Simulation summary

Within r²SCAN, Mg2NiPdAs2 [Ibam] is found to have an absorption of a small sphere in water (400 to 700 nm) of 12 μm²/μm³ and an absorption of a small sphere in water (700 to 1350 nm) of 15 μm²/μm³.
CaSn2Sb2 [Cmcm] was studied in r2SCAN+rVV10, where its absorption of a small sphere in water (400 to 700 nm) equals 11 μm²/μm³ and its absorption of a small sphere in water (700 to 1350 nm) equals 2.7 μm²/μm³.
Within r²SCAN, Hf2FeRh [Fm-3m] is found to have an absorption of a small sphere in water (400 to 700 nm) of 15 μm²/μm³ and an absorption of a small sphere in water (700 to 1350 nm) of 5.9 μm²/μm³.
LaPd2Au2Zn [Cmmm] was studied in r²SCAN, where its absorption of a small sphere in water (400 to 700 nm) equals 21 μm²/μm³ and its absorption of a small sphere in water (700 to 1350 nm) equals 5.9 μm²/μm³.
Within r²SCAN, Pd5ZnSi [P4/mmm] is found to have an absorption of a small sphere in water (400 to 700 nm) of 16 μm²/μm³ and an absorption of a small sphere in water (700 to 1350 nm) of 6.0 μm²/μm³.
Sc3Ni7Zn2 [R-3m] was studied in r²SCAN, where its absorption of a small sphere in water (400 to 700 nm) equals 18 μm²/μm³ and its absorption of a small sphere in water (700 to 1350 nm) equals 3.5 μm²/μm³.
Within r2SCAN+rVV10, La5GaTe4 [I4/m] is found to have an absorption of a small sphere in water (400 to 700 nm) of 17 μm²/μm³ and an absorption of a small sphere in water (700 to 1350 nm) of 12 μm²/μm³.
Within r²SCAN, YHf2ZrN4 [Imma] is found to have an absorption of a small sphere in water (400 to 700 nm) of 59 μm²/μm³ and an absorption of a small sphere in water (700 to 1350 nm) of 1.4 μm²/μm³.
Within r²SCAN, Hf2Fe3Pt [P6_3/mmc] is found to have an absorption of a small sphere in water (400 to 700 nm) of 13 μm²/μm³ and an absorption of a small sphere in water (700 to 1350 nm) of 3.4 μm²/μm³.
Within r²SCAN, ScTiRhIr [F-43m] is found to have an absorption of a small sphere in water (400 to 700 nm) of 14 μm²/μm³ and an absorption of a small sphere in water (700 to 1350 nm) of 6.4 μm²/μm³.
Within r²SCAN, Ni2AuAl [P4/mmm] is found to have an absorption of a small sphere in water (400 to 700 nm) of 17 μm²/μm³ and an absorption of a small sphere in water (700 to 1350 nm) of 3.0 μm²/μm³.
MnPtZn2 [I4/mmm] was studied in r²SCAN, where its absorption of a small sphere in water (400 to 700 nm) equals 13 μm²/μm³ and its absorption of a small sphere in water (700 to 1350 nm) equals 4.9 μm²/μm³.